- Co₃Pt₁₃ (#38), neutral Co vacancy (VCo) (next to 2 Co and 10 Pt), 32-atom cell, Co-rich: SevenNet-0 (machine-learned potential) energy of formation 1.0 eV
- SrY₂Te₄ (#10), neutral Y vacancy (VY) (site 2 of 2), 28-atom cell, from the pure elements: r²SCAN energy of formation 7.0 eV